Computed values

r2SCAN meta-GGA predicts that Cu6Fe2GeS8 (space group P-4m2) (remark: not the ground state) has a magnetic moment of 0.42 μB per atom.